Calculated properties

At the PBEsol level, Ti₃GaC in #63 shows a cell volume per atom of 14 Å³ per atom. According to PET-OMAD-S (machine-learned potential), Mg2Sc2Cu in I4/mmm has a cell volume per atom of 20 Å³ per atom.